Within DFT-r2SCAN, Re2AgKO8 [C2/m] is found to have a number of electrons in occupied 2p states per O atom of 4.7 and a barycentre of the filled part of the O 2p band referenced to the valence band edge Ev of -3.26 eV.

Within DFT-r2SCAN, WCaSrBaO6 [P-1] is found to have a principal EFG component Vzz at the Ba site of -2.78 ×10²¹ V/m², an asymmetry parameter of the electric field gradient at Ba of 0.82, a magnitude of e²qQ/h at the Ba site of 15.9 MHz, a highest zero-field quadrupole resonance frequency of the Ba nuclei of 8.79 MHz, a principal EFG component Vzz at the Sr site of -6.40 ×10²¹ V/m² and an asymmetry parameter of the electric field gradient at Sr of 0.34.